Computed values

MACE-MPA-0 (machine-learned potential) gives L21 VMn2Al(1 1 0) surface (4.1 Å film) a surface energy of 2.26 J/m².

PBEsol predicts that the (1 0 0) surface of umangite (Cu3Se2) (12.8 Å film) (remark: doubtful: it includes the strain energy of another functional's geometry) has a surface energy of 1.10 J/m².

MACE-MPA-0 (machine-learned potential) gives the (0001) surface of hcp Co (P63/mmc) (10.1 Å film) a surface energy of 2.27 J/m². In the lab, Co (β (HCP), P63/mmc) shows a mean surface energy of 2.1 J/m².

PBEsol gives orthorhombic ZrTiNbN3(0 1 0) surface (Imm2, no. 44) (8.9 Å film) (remark: doubtful: it includes the strain energy of another functional's geometry) a surface energy of 1.57 J/m².

PET-OMAD-S+D3(BJ) (machine-learned potential) predicts that the (1 1 1) surface of vacancy-ordered double perovskite cesium hexachloroplumbate(IV) (12.5 Å film) has a surface energy of 0.20 J/m².

PET-MAD-S 1.6 (machine-learned potential) predicts that NaTl-type lithium aluminide(1 1 0) surface (11.2 Å film) has a surface energy of 0.81 J/m².

r2SCAN+rVV10 gives the (101) surface of ThCr2Si2-type BaRh2As2 (I4/mmm) (11.5 Å film) (remark: doubtful: it includes the strain energy of another functional's geometry) a surface energy of 1.06 J/m².

PBE predicts that monoclinic W2MoN3(0 1 0) surface (Cm, no. 8) (8.6 Å film) has a surface energy of 1.74 J/m².

PET-OMat-S (machine-learned potential) gives PbFCl-type SrFBr(1 0 0) surface (10.4 Å film) a surface energy of 0.40 J/m².

PET-OMAD-S (machine-learned potential) predicts that fcc copper(0 0 1) surface (10.7 Å film) has a surface energy of 1.88 J/m². When Cu (Fm-3m) is measured, the mean surface energy is 1.65 J/m² (solid-vapour).

r2SCAN predicts that the (100) surface of Ni3Sn (Pmmn) (8.4 Å film) (remark: doubtful: it includes the strain energy of another functional's geometry) has a surface energy of 1.56 J/m².

rSCAN gives rhombohedral B2AsSb(11-20) surface (R3m, no. 160) (7.1 Å film) (remark: doubtful: it includes the strain energy of another functional's geometry) a surface energy of 1.26 J/m².

PBE predicts that the (001) surface of TaW2 (Fmmm) (6.8 Å film) has a surface energy of 3.37 J/m².

PBE gives the (001) surface of SrRuO3 (Pnma) (11.1 Å film) a surface energy of 1.07 J/m².

SevenNet-l3i5 (machine-learned potential) predicts that the (11-20) surface of rhombohedral nickel trialuminide (NiAl3) (R-3m, no. 166) (8.6 Å film) has a surface energy of 1.18 J/m².

PET-OMAD-S (machine-learned potential) predicts that the (0 0 1) surface of orthorhombic zirconium disilicide (ZrSi2) (Cmcm, no. 63) (5.5 Å film) has a surface energy of 1.80 J/m².

LDA predicts that rhombohedral CuAl7(11-20) surface (R-3m, no. 166) (4.3 Å film) (remark: doubtful: it includes the strain energy of another functional's geometry) has a surface energy of 1.30 J/m².

MACE-MPA-0 (machine-learned potential) gives the (001) surface of FeB (Pnma) (3.9 Å film) a surface energy of 2.81 J/m².

PBEsol gives the (1 0 0) surface of orthorhombic sodium tantalate (NaTaO3) (Cmcm, no. 63) (7.2 Å film) (remark: doubtful: it includes the strain energy of another functional's geometry) a surface energy of 0.30 J/m².

PBEsol gives C54 titanium digermanide(0 1 0) surface (10.8 Å film) a surface energy of 1.56 J/m².

LDA predicts that orthorhombic PtNiAl2(1 0 0) surface (Pmn21, no. 31) (4.1 Å film) (remark: doubtful: it includes the strain energy of another functional's geometry) has a surface energy of 2.06 J/m².

PBEsol gives rhombohedral AuAlTe2(11-20) surface (R3m, no. 160) (6.7 Å film) a surface energy of 0.19 J/m².

optB86b-vdW gives the (0 0 1) surface of orthorhombic molybdenum digermanide (MoGe2) (Pnma, no. 62) (8.5 Å film) (remark: doubtful: it includes the strain energy of another functional's geometry) a surface energy of 2.49 J/m².

PBEsol gives trigonal ZrSiC2(11-20) surface (P3m1, no. 156) (6.6 Å film) a surface energy of 1.35 J/m².

PBEsol predicts that the (100) surface of InBi (P4/nmm) (14.9 Å film) (remark: doubtful: it includes the strain energy of another functional's geometry) has a surface energy of 0.50 J/m².

PBEsol predicts that the (100) surface of SrZrO3 (Pnma) (11.6 Å film) has a surface energy of 1.25 J/m².

WC gives the (010) surface of FeB-type LaSi (Pnma) (4.0 Å film) (remark: doubtful: it includes the strain energy of another functional's geometry) a surface energy of 1.09 J/m².

PBEsol predicts that monoclinic Mg3Zn2O5(1 0 0) surface (C2/m, no. 12) (13.0 Å film) has a surface energy of 2.61 J/m².

PBEsol gives tetragonal Mn2CoNi(1 1 0) surface (P4/mmm, no. 123) (8.1 Å film) a surface energy of 2.45 J/m².

PBE predicts that the (100) surface of HfZrN (Pmn21) (6.6 Å film) has a surface energy of 2.24 J/m².

PBEsol predicts that cubic YCu(1 1 0) surface (Pm-3m, no. 221) (9.7 Å film) has a surface energy of 1.18 J/m².

PBEsol predicts that the (010) surface of SnGeN2 (Ima2) (3.8 Å film) has a surface energy of 1.23 J/m².